compound, space group, functional, Y spin moment [μB], Fe spin moment [μB], observed
C15 YFe2, Fd-3m, r²SCAN+rVV10, 0.55, 2.56, "ordered moment 1.77 μB (MgCu2 type, for Fe)"